Simulation summary

TiTaO4 (Pmn21); r2SCAN meta-GGA; bulk modulus 197 GPa
lanthanum nickel oxide La2Ni2O5 (C2/c); r²SCAN+U; bulk modulus 136 GPa
hafnium beryllium carbide Hf3Be4C5 (R-3m); DFT (PBEsol); bulk modulus 230 GPa
CuAuAl4 intermetallic (P4/mmm); r2SCAN meta-GGA; bulk modulus 112 GPa
RhGa5 intermetallic (I4/mcm); r2SCAN meta-GGA; bulk modulus 96 GPa
MgAuGa intermetallic (P-62m); r²SCAN+rVV10; bulk modulus 91 GPa
osmium telluride OsTe3 (Pnnm); r²SCAN+rVV10; bulk modulus 72 GPa
YAg2Zn2(AsO4)3 (I41/acd); r2SCAN meta-GGA; bulk modulus 124 GPa